Simulation summary

With HSE06-D3(BJ)//r²SCAN+rVV10, we obtain for the reaction Cl* + Ge2H6 → H* + GeH2(GeH3)Cl on Si0.5Ge0.5(100)-(2×1), with one Cl on each dimer atom (1.22 nm² cell) (remark: r2SCAN+rVV10 missed its lab check on barriers; a lower path may exist; a lower, reacted state exists; one random arrangement of the alloy) a barrier height measured from the adsorbed state of 1.37 eV.
With r²SCAN+rVV10, we obtain for the reaction N2(g) → N2* (addition to dangling bonds; one N atom bonds to each site) at an atom of a step's edge and a top atom bonded to it (bare C and bare Si) on stepped 4H-SiC(0001) surface with bilayer steps, H-terminated except at the reaction site (2.62 nm² simulation cell) (remark: this method missed its lab check on barriers) a ΔE‡ (from the adsorbed state) of 1.18 eV, an apparent barrier referenced to separated reactants of 0.92 eV, a reverse reaction barrier of 0.09 eV and an effective energy barrier (largest climb from any state to any later state on the path) of 1.18 eV.
With rev-vdW-DF2//r²SCAN+rVV10, we obtain for the reaction HCl(g) → Cl* + H* (dissociative adsorption) at the two atoms of one dimer (bare As and bare As) on bare GaAs (001) slab with a c(4×4)β surface reconstruction (the block's central dimer, A<sub>cell</sub> = 1.28 nm²) (remark: r2SCAN+rVV10 missed its lab check on barriers) a ΔE‡ (from the adsorbed state) of 0.80 eV, an apparent barrier referenced to separated reactants of 0.62 eV, a reverse reaction barrier of 0.16 eV and an effective energy barrier (largest climb from any state to any later state on the path) of 0.80 eV.
With HSE06-D3(BJ)//r²SCAN+rVV10, we obtain for the etch step (*Si)SiF3 + HF(g) → *SiH + SiF4(g) (HF breaking the last Si-Si back bond; once the site has reacted with 2 HF) on Si(100)-(2×1), with one H on each dimer atom (1.18 nm² cell) (remark: r2SCAN+rVV10 missed its lab check on barriers) a barrier height measured from the adsorbed state of 1.63 eV, an energy of the TS referenced to the separated reactants of 1.43 eV, a reverse barrier height referenced to the adsorbed products of 3.01 eV and a largest cumulative energy rise from any state to a later one on the reaction and desorption pathway of 1.63 eV.
With RPBE//r²SCAN+rVV10, we obtain for the reaction N-Hf(C5H5)(NMe2)2* + NH3 + NH3 → N-Hf(C5H5)(NH2)(NMe2)* + HNMe2 + NH3 (co-reactant's ligand exchange; following N-H* + HfCp(NMe2)3 → N-Hf(C5H5)(NMe2)2* + HNMe2; the grafted Hf is bonded to one NH of the surface) on β-Si3N4(0001) with 6.0 NH2 and 6.0 NH per nm² (1.50 nm² cell) (remark: r2SCAN+rVV10 missed its lab check on barriers) a ΔE‡ (from the adsorbed state) of 1.24 eV, an apparent barrier referenced to separated reactants of 1.18 eV and an E<sub>b</sub>,rev referenced to the adsorbed products of 0.59 eV.
Calculations on the reaction Ge-H* + ZnEt2 → Ge-ZnEt* + C2H6 (ligand exchange on a hydrogen-ended surface) on dimerized Ge(100)-(2×1), θ(H) = 1 ML, one H on every dimer atom (1.28 nm² simulation cell) with HSE06-D3(BJ)//r²SCAN+rVV10 (remark: not checked against measurements) yield a ΔE‡ (from the adsorbed state) of 1.19 eV, an apparent barrier referenced to separated reactants of 0.50 eV, an E<sub>b</sub>,rev referenced to the adsorbed products of 2.18 eV and a max(E<sub>j</sub> − E<sub>i</sub>) over all states i and later states j of the reaction path, including the desorbed state of 1.19 eV.
Calculations on the reaction SiH4(g) → SiH3* + H* (dissociative adsorption; SiH3 goes to the N atom and H to the Ga atom) at two bonded surface atoms (bare Ga and bare N) on clean GaN (11-20) (1.14 nm² simulation cell) with HSE06-D3(BJ)//r²SCAN+rVV10 (remark: r2SCAN+rVV10 missed its lab check on barriers) yield a ΔE‡ (from the adsorbed state) of 0.42 eV, an apparent barrier referenced to separated reactants of -0.38 eV, a reverse reaction barrier of 1.62 eV and an effective energy barrier (largest climb from any state to any later state on the path) of 0.42 eV.
Calculations on the reaction MoOCl4* + H2 → MoHOCl3* + HCl on amorphous Ta<sub>2</sub>O<sub>5</sub> (4.7 OH/nm²) after dissociative adsorption of MoCl<sub>5</sub> to MoCl<sub>4</sub>* and Cl* (one surface O transferred to Mo in the relaxed product) (1.27 nm² periodic slab model) with HSE06-D3(BJ)//r²SCAN+rVV10 (remark: not checked against measurements; one patch of a glass that a learned potential made; the precursor's own reaction is doubtful; the reference surface relaxed to a lower form; the slab has a lower form) yield a barrier height measured from the adsorbed state of 1.24 eV, a transition-state energy referenced to the reactants at infinite separation of 1.10 eV, a reaction energy with the products still adsorbed, referenced to the separated reactants of 0.71 eV, a net reaction energy with reactants and products at infinite separation of 1.14 eV and a desorption energy of the gaseous by-product of 0.43 eV.
With rev-vdW-DF2//r²SCAN+rVV10, we obtain for the reaction C5H7O2* + H2 → Hacac + H* at a full inhibitor layer of acetylacetone (enol) (bound by Hacac → C5H7O2* + ½ H2; 2.5 per nm²) on bare (0001) face of ruthenium (1.57 nm² periodic slab model) (remark: r2SCAN+rVV10 missed its lab check on layers' densities and losses; the adsorbed molecule has a nearly broken bond) a barrier height measured from the adsorbed state of 0.30 eV.
With HSE06-D3(BJ)//r²SCAN+rVV10, we obtain for the reaction O-H* + (O)2Hf(NMe2)2* → (O)3Hf(NMe2)* + HNMe2 (later ligand exchange; following O-H* + Hf(NMe2)4 → O-Hf(NMe2)3* + HNMe2 and then O-H* + O-Hf(NMe2)3* → (O)2Hf(NMe2)2* + HNMe2; the grafted Hf is bonded to three O of the surface) on hydroxylated monoclinic HfO2(001), with 7.6 bridging OH per nm² (1.06 nm² cell) (remark: r2SCAN+rVV10 missed its lab check on barriers; may be largely strain) a forward activation energy of 0.76 eV, an E<sub>b</sub>,rev referenced to the adsorbed products of 1.14 eV and a max(E<sub>j</sub> − E<sub>i</sub>) over all states i and later states j of the reaction path, including the desorbed state of 1.19 eV.
Calculations on the reaction O-H* + (O)2SiCl2* → (O)3SiCl* + HCl (later ligand exchange; following O-H* + SiCl4 → O-SiCl3* + HCl and then O-H* + O-SiCl3* → (O)2SiCl2* + HCl; the grafted Si is bonded to two O of the surface) on amorphous SiO<sub>2</sub> with 4.1 OH groups per square nanometer (1.45 nm² simulation cell) with ωB97M-V//r²SCAN+rVV10 with a CCSD(T) cluster correction (remark: r2SCAN+rVV10 missed its lab check on barriers; a higher saddle may lie on the way; may be largely strain; one patch of a glass that a learned potential made) yield a forward activation energy of 2.11 eV and an E<sub>b</sub>,rev referenced to the adsorbed products of 1.41 eV.
Calculations on the reaction HfCp2Cl2 → C10H9Cl2Hf* + H* (by C-H scission, with the H going to the surface's N; HfCp2Cl2 = dichlorobis(cyclopentadienyl)hafnium) on bare (100) face of TiN (1.16 nm² periodic slab model) with RPBE//r²SCAN+rVV10 (remark: r2SCAN+rVV10 missed its lab check on barriers) yield a barrier height measured from the adsorbed state of 1.27 eV and a transition-state energy referenced to the reactants at infinite separation of 1.49 eV.
With RPBE//r²SCAN+rVV10, we obtain for the reaction H* + H* → H2(g) (recombinative desorption) at two bonded surface atoms (Ga-H and N-H) on otherwise unpassivated Al<sub>0.5</sub>Ga<sub>0.5</sub>N(10-10) surface (1.27 nm² simulation cell) (remark: r2SCAN+rVV10 missed its lab check on barriers; one random arrangement of the alloy) a forward activation energy of 2.38 eV and an E<sub>b</sub>,rev referenced to the adsorbed products of 0.78 eV.
With rev-vdW-DF2//r²SCAN+rVV10, we obtain for the etch step *Nb + *F → NbF(g) (the Nb is an adatom, and takes F from the terrace) on Nb(110) whose terrace holds 0.8 F atoms per nm² (in-plane supercell area: 1.23 nm2) (remark: not checked against measurements; a higher saddle may lie on the way; its electronic state is in doubt) a barrier height of 0.48 eV and a reverse barrier height referenced to the adsorbed products of 0.04 eV.
Calculations on the reaction RuO3(OH)* + H2 → RuHO3* + H2O on hydroxylated monoclinic ZrO2(-111), with 4.5 bridging OH per nm², carrying the product of O-H* + RuO4 → O-RuO3(OH)* (1.33 nm² cell) with optB88-vdW//r²SCAN+rVV10 (remark: not checked against measurements) yield a barrier height measured from the adsorbed state of 1.09 eV, a transition-state energy referenced to the reactants at infinite separation of 0.99 eV, a reaction energy with the products still adsorbed, referenced to the separated reactants of 0.17 eV, a net reaction energy with reactants and products at infinite separation of 1.01 eV, a ΔE<sub>rxn</sub> (separated reactants → separated products, surface annealed) of 0.45 eV and a desorption energy of the gaseous by-product of 0.84 eV.
Calculations on the reaction C6H9* + H2O → hexyne + OH* at a full inhibitor layer of 3-hexyne (bound by hexyne → C6H9* + ½ H2; 3.4 per nm²) on bare (110) face of tungsten (1.48 nm² periodic slab model) with RPBE//r²SCAN+rVV10 (remark: r2SCAN+rVV10 missed its lab check on layers' densities and losses) yield a barrier height measured from the adsorbed state of 0.22 eV, a transition-state energy referenced to the reactants at infinite separation of 0.75 eV, a reaction energy with the products still adsorbed, referenced to the separated reactants of -0.20 eV, a net reaction energy with reactants and products at infinite separation of 0.31 eV and a desorption energy of the gaseous by-product of 0.51 eV.